DFT results

We ran DFT (PBEsol) on the Va(Ga)^{0} defect (site 5 of 5) in Ga5AlN6 (space group Pm) (24 atoms per supercell) and found that its calculated widest DOS gap near the Fermi level EF is 1.012 eV and its calculated HOMO-LUMO gap is 0.000 eV.

We ran B3LYP on Ag2VAsO6 (space group P-1) and found that its calculated widest DOS gap near the Fermi level EF is 3.189 eV and its calculated HOMO-LUMO gap is 3.189 eV.